Simulation summary

## Si on Ti's site in a stack of monoclinic HfO2(010) between TiN(001) electrodes with 7.5 more O per nm², in the electrode's outer plane at interface 1, at a site bonded to 5 N + 1 O, 9.4×10¹³ per cm²
DFT-HSE06 results
remark: one site in one model; another form of the defect shifts it differently; only its sign was checked against measurements
electron Schottky barrier shift (positive if the effective work function rises): -0.07 eV